Computed values

rev-vdW-DF2 predicts that Ru(CO)4 adsorbed on H-precovered Ru(0001) with 9.8 H atoms per nm² (slab area 1.02 × 10⁻¹⁴ cm² per cell) (remark: it may split as it lands) has a net Bader charge on the adsorbate of -0.50 e, a work function change on adsorption of 0.35 eV and a highest harmonic wavenumber of the adsorbate of 2028 cm-1. rev-vdW-DF2 gives Mo(CH3C(CH2)(CH3)N)* on Mo(110) a net Bader charge on the adsorbate of -1.14 e, a work function change on adsorption (one adsorbate per 1.12 nm²) of -0.86 eV and a highest harmonic wavenumber of the adsorbate of 3007 cm-1.